Simulation summary

With DFT (PBE), we obtain for iridium dioxide in P42/mnm (pressure: 2 GPa) a density of states within about 0.2 eV of the Fermi level of 0.475 states/eV per atom.
Calculations on Pb3SSe2 in Immm with DFT-LDA yield a volume of 26.2 Å³ per atom.
With r2SCAN meta-GGA, we obtain for PtMo in P4/mmm (remark: without LO-TO splitting) a highest zone-center phonon of 188 cm⁻¹.
With DFT (PBE), we obtain for PdZnAl in F-43m a bulk modulus of 99 GPa.
Calculations on SnZnO2 in P4mm with rev-vdW-DF2 yield an elastic constant C11 of 92.20 GPa, an elastic constant C12 of 84.88 GPa, an elastic constant C13 of 7.91 GPa, an elastic constant C33 of 17.23 GPa and an elastic constant C44 of -4.76 GPa.
Calculations on SnCuCeH in P-3m1 with DFT (PBE) yield a volume of 17.9 Å³ per atom.
Calculations on Hg3Cd3STe5 in Pmmm (at 6 GPa) with DFT (PBE) yield a volume of 25.1 Å³ per atom.
With PBE0, we obtain for rock-salt LaP in Fm-3m (+1.2% biaxial strain in the (001) plane) (remark: doubtful: the step to a band edge, which was taken from another method's bands, may not hold here) a calculated band gap of 0.80 eV.
Calculations on InGaTeSe in P2/m (+1.6% uniaxial strain along [001]) with PET-MAD-S 1.6 (machine-learned potential) yield an energy relative to the unstrained cell of 0.899 meV/atom and a uniaxial stress, positive in tension of 0.695 GPa.
Calculations on MoReN2O2 in Pc (pressure: 4 GPa) with CHGNet 0.3.0 (machine-learned potential) yield a volume of 10.5 Å³ per atom.
With PET-OMAD-S (machine-learned potential), we obtain for CaCdMg10 in P6/mmm a lowest optical phonon at the zone centre (negative if imaginary) of -100.1 cm⁻¹.
With DFT-LDA, we obtain for Ge2SbAsSe5 in P3m1 (remark: doubtful: it includes the strain energy of another functional's geometry) a formation energy of -0.19 eV per atom.